Calculated properties

Compound, Symmetry, Case, Theory, Remark, Result
pre-reaction complex of the gas-phase ligand exchange MoO(CH3)Cl3 + Al(CH3)3 → MoO(CH3)2Cl2 + Al(CH3)2Cl, -, calculated as a singlet, ωB97X-D3(BJ), -, d(Mo–Cl) for the bond broken by the reaction 2.35 Å; MBO of the Mo–Cl bond that breaks in the reaction 0.86; d(Al–C) for the bond broken by the reaction 1.98 Å; MBO of the Al–C bond that breaks in the reaction 0.99; Mo–C separation for the bond created by the reaction 3.43 Å; MBO of the Mo–C bond that forms in the reaction 0.06
cubic yttrium oxide, Ia-3, "N–N complex (N_O–N_O), energetically preferred configuration in each charge state", DD-r²SCAN, the supercell may bias an open shell's anisotropy; not checked against measurements, "lowest eigenvalue of the elastic dipole tensor in charge state +3, with the Fermi level at the VBM (positive for lattice expansion) 7.0 eV; intermediate principal component of the defect elastic dipole in charge state +3, Fermi energy at the valence-band maximum, positive for a defect that expands the host 12.4 eV; largest principal value of the elastic dipole tensor in charge state +3 with the Fermi level at the VBM (positive for lattice expansion) 15.9 eV"